crystal; space group; functional; remark; formation enthalpy [eV atom⁻¹]; measured
NbKSe₃; R3m; SCAN; doubtful: it includes the strain energy of another functional's geometry; -0.92; -
BiInO2Te; I4mm; SevenNet-0 (machine-learned potential); -; -1.04; -
GaInY₂S₆; P6̄m2; DFT-PBEsol; -; -1.27; -
rock-salt TiN; Fm-3m; LAK; -; -1.82; formation enthalpy = -336.6 kJ/mol (NaCl type)
ZnCdMg₆S₈; Cmmm; MACE-MPA-0 (machine-learned potential); -; -1.19; -
IrCeSi₃; I4mm; MACE-MPA-0 (machine-learned potential); -; -0.84; -
SnSi₇C₈; P3m1; revPBE; doubtful: it includes the strain energy of another functional's geometry; -0.01; -
CsNdO2; I41/amd; DFT-PBE; doubtful; -2.23; -
SnPbSeTe; Pmn21; rev-vdW-DF2; -; -0.38; -
CoReSi₂; P2₁; DFT-PBE; doubtful: it includes the strain energy of another functional's geometry; -0.38; -
SrGeSe₃; R32; PW91; doubtful: it includes the strain energy of another functional's geometry; -0.77; -
WCrB8; C2/m; PET-OMat-S (machine-learned potential); -; -0.16; -
ZnCd₂Te₃; I4̄m2; DFT-PBEsol; -; -0.38; -
BiNa₂SbTe₄; C2/m; PET-OMat-S (machine-learned potential); -; -0.50; -
InCu₂YO₄; P3̄m1; DFT-PBEsol; -; -1.81; -
2H-SiGe; -; revPBE; -; 0.05; -
PbWS4; I41/a; DFT-PBEsol; -; -0.39; -
Fe₃Mn₃Ge₂; R3̄m; DFT-PBEsol; doubtful; -0.16; -
Cu2InScO4; P-3m1; r2SCAN+D3(BJ); -; -1.96; -
Al₂BiLaO₆; R32; DFT (LDA); doubtful: it includes the strain energy of another functional's geometry; -3.15; -
Ti₂Cr₄Si₅; Ibam; DFT-PBE; -; -0.56; -
SnMgN₂; P3m1; revPBE; -; -0.21; -
Ru₂Ti₄CN; P3̄m1; DFT-PBEsol; doubtful: it includes the strain energy of another functional's geometry; -0.88; -
Cs2BaZrS4; P-3m1; DFT-PBE; -; -1.30; -